Simulation summary

Na4SeSO8 (F222) by PBE => mean nearest-neighbour (NN) distance of selenium for a coordination number of 4 1.675 angstrom